VHfO4 [Cmmm, no. 65], superlattice with 1/1 periodicity
functional: PBEsol
largest atomic spin magnetic moment: 1.002 Bohr magnetons

GaS, freestanding sheet
functional: HSE06+D3(BJ)
VBM depth below vacuum: 6.9 eV

GaSe, sheet, two layers, parallel, Se over Se
functional: PBEsol+D3(BJ)
CBM depth below vacuum: 3.7 eV

Zr2CN [P4/nmm]
functional: PBEsol
V/N: 12 Å^3/atom